* Al3PAsSb in Cm, (010) surface, 6.1 Å film: GGA-PBEsol average nearest-neighbor distance ⟨d$_{NN}$⟩ 2.423 Å, geometric slab thickness excluding atomic radii 4.815 Å, minimum distance between any two atoms 2.326 Å
* LaNi$_2$Si (11$\bar{2}$0) in R$\bar{3}$m, film 4.0 angstroms in thickness: r²SCAN average nearest-neighbor distance ⟨d$_{NN}$⟩ 2.404 Å, geometric slab thickness excluding atomic radii 1.958 Å, minimum distance between any two atoms 2.230 Å
* LiSbSe$_2$ (0 1 0) in P2$_1$/m, film 11.5 angstroms in thickness: GGA-PBE average nearest-neighbor distance ⟨d$_{NN}$⟩ 2.617 Å, geometric slab thickness excluding atomic radii 8.703 Å, minimum distance between any two atoms 2.535 Å
* rock-salt yttrium nitride (0 0 1) in Fm$\bar{3}$m, film 12.1 angstroms in thickness: r²SCAN average nearest-neighbor distance ⟨d$_{NN}$⟩ 2.374 Å, geometric slab thickness excluding atomic radii 9.673 Å, minimum distance between any two atoms 2.343 Å
* NaAuPb (1 1 0) in Fmmm, film 4.9 angstroms in thickness: GGA-PBEsol average nearest-neighbor distance ⟨d$_{NN}$⟩ 2.848 Å, geometric slab thickness excluding atomic radii 3.879 Å, minimum distance between any two atoms 2.793 Å
* PtNiGe$_2$ (1 0 0) in Pmn2$_1$, film 3.6 angstroms in thickness: GGA-PBEsol average nearest-neighbor distance ⟨d$_{NN}$⟩ 2.461 Å, geometric slab thickness excluding atomic radii 2.785 Å, minimum distance between any two atoms 2.461 Å
* NiAs-type vanadium phosphide (10$\bar{1}$0) in P6$_3$/mmc, film 10.7 angstroms in thickness: GGA-PBEsol average nearest-neighbor distance ⟨d$_{NN}$⟩ 2.332 Å, geometric slab thickness excluding atomic radii 9.819 Å, minimum distance between any two atoms 2.285 Å
* α-PbO2-type germania (0 1 0), film 8.1 angstroms in thickness: GGA-PBE average nearest-neighbor distance ⟨d$_{NN}$⟩ 1.843 Å, geometric slab thickness excluding atomic radii 7.146 Å, minimum distance between any two atoms 1.808 Å
* Ni$_2$In$_3$, slab model of the (0001) surface, t ≈ 10 Å, outermost In atoms replaced with Al: GGA-PBEsol average nearest-neighbor distance ⟨d$_{NN}$⟩ 2.512 Å, distance between the outermost atomic planes 8.406 Å, first-neighbor distance from a substitutional site to the film's host atoms 2.385 Å
* CoCu (10$\bar{1}$0) in P$\bar{3}$m1, film 8.7 angstroms in thickness: GGA-PBE average nearest-neighbor distance ⟨d$_{NN}$⟩ 2.454 Å, geometric slab thickness excluding atomic radii 7.240 Å, minimum distance between any two atoms 2.385 Å
* chalcostibite CuSbS2 in Pnma, (010) surface, 7.7 Å film: GGA-PBE average nearest-neighbor distance ⟨d$_{NN}$⟩ 2.305 Å, geometric slab thickness excluding atomic radii 6.378 Å, minimum distance between any two atoms 2.240 Å
* HfSiC2 in P3m1, (11-20) surface, 5.0 Å film: GGA-PBEsol average nearest-neighbor distance ⟨d$_{NN}$⟩ 1.938 Å, geometric slab thickness excluding atomic radii 3.688 Å, minimum distance between any two atoms 1.790 Å